Simulation summary

Co₆Nb₅Ta₂(101̄1) slab in #166, 8.4-Å-thick slab
functional: HSE
calculated electronic band gap: 0.0 eV

Pt₂NiCoZr₄ in #6
functional: HSE
calculated electronic band gap: 0.0 eV

ScNa₂SbSe₂S₂ in #10
functional: DD-r2SCANH
calculated electronic band gap: 2.0 eV

Cd₂Rb₃KCl₄Br₄ in #38
functional: HSE
calculated electronic band gap: 4.1 eV

Ni₂Pt(010) slab in #12, 7.3-Å-thick slab
functional: r²SCAN
calculated electronic band gap: 0.0 eV

Zn₃Mg₃Hg₂Cd₂Se₁₀ in #6
functional: r2SCAN50
calculated electronic band gap: 3.7 eV

Zn₆HgCdTe₈ in #8
functional: HSE
calculated electronic band gap: 1.5 eV

TaTi₂Si₄Ge₂ in #5
functional: HSE03
calculated electronic band gap: 0.0 eV

Al₂AuPt in #14
functional: HSE
calculated electronic band gap: 0.0 eV

Pd₃W, (100)-oriented film, ~9 Å thick ({0001} of the parent hexagonal lattice), outermost Pd replaced by Pt
functional: HSE12s
calculated electronic band gap: 0.0 eV

Co₂IrHf₂ in #127
functional: GGA-PBEsol
calculated electronic band gap: 0.0 eV

PdRh, (0001)-oriented film, ~9 Å thick ({0001} of the parent hexagonal lattice), outermost Pd replaced by Ni
functional: PBEsol+SOC
calculated electronic band gap: 0.0 eV

AlBPSb in #156
functional: HSE
calculated electronic band gap: 1.3 eV

ordered PbSe₀.₈Te₀.₂(110) slab in #139, 12.4-Å-thick slab
functional: HISS
calculated electronic band gap: 1.5 eV

CaC2-type BaO₂(100) slab, 3.8-Å-thick slab
functional: GLLB-SC
calculated electronic band gap: 5.9 eV

Al₆AuPd₅(001) slab in #10, 19.5-Å-thick slab
functional: HSE
calculated electronic band gap: 0.0 eV

Ta₂ScLuO₈ in #5
functional: HSE
calculated electronic band gap: 5.5 eV

RuTi₂Si₂, (100)-oriented film, slab thickness of about 9 Å, indexed in the ordered cell, Ti atoms nearest the surface replaced with Ta
functional: WC
calculated electronic band gap: 0.0 eV

GaRu₃Sc₄(101̄0) slab in #166, 5.2-Å-thick slab
functional: HSEsol
calculated electronic band gap: 0.0 eV

VGeSb(100) slab in #129, 7.2-Å-thick slab
functional: HSEsol
calculated electronic band gap: 0.0 eV

Mg₃SSe₂(100) slab in #71, 9.5-Å-thick slab
functional: HISS
calculated electronic band gap: 2.3 eV

Pd4Cu3Ga2, (10-10) film, about 7 Å thick (on the ordered crystal's own axes), with Zn for the outermost Cu
functional: HISS
calculated electronic band gap: 0.0 eV

In2AlSb3 in Pmmn, (100) surface, 5.0 Å film
functional: r²SCAN
calculated electronic band gap: 0.0 eV

CuAu₅(101̄0) slab in #189, 4.2-Å-thick slab
functional: optB88-vdW
calculated electronic band gap: 0.0 eV